Simulation summary

Compound & System & Theory & Δd_12 [%] \\
\hline
smooth, adsorbate-free (111)-oriented BCC Mo surface & cell cross-section parallel to the surface: 155 Å² & r²SCAN & -20.7 \\